Simulation summary

Compound  Space group  Case  experiment  Method  Remark  Result
tetragonal In$_{2}$BiF  P4/nmm, tetragonal  -0.8% isotropic strain within the (001) plane  -  PBE+D3(BJ)  doubtful  unit-cell parameter c 12.34 Å; strain component in the direction normal to (001) 0.487 %
tetragonal LiSbO$_{2}$  P4mm, tetragonal  -  -  rev-vdW-DF2  doubtful  unit-cell parameter c 4.060 Å
rhombohedral Mg$_{3}$ZnO$_{4}$  R$\bar{3}$m, rhombohedral  +1% axial strain in the [11$\bar{2}$0] direction  -  DFT (PBE)  -  unit-cell parameter c 29.52 Å; theoretical density 4.280 g/cm3; average nearest-neighbor distance 2.121 Å; shortest Zn nearest-neighbour distance 2.146 Å; maximum distance from Zn to its first-shell neighbors 2.177 Å; average transverse strain -0.218 %
hexagonal Pd$_{2}$Ge  -  +1.5% isotropic strain within the (10$\bar{1}$0) plane  unstrained Pd2Ge (Fe2P type, P-62m): a = 6.712, c = 3.408 Å, density = 10.69 g/cm³ (X-ray density)  DFT (PBEsol)  -  unit-cell parameter c 3.494 Å; theoretical density 10.60 g/cm3; average nearest-neighbor distance 2.513 Å; shortest Ge nearest-neighbour distance 2.456 Å; maximum distance from Ge to its first-shell neighbors 2.752 Å; strain component in the direction normal to (10$\bar{1}$0) -1.870 %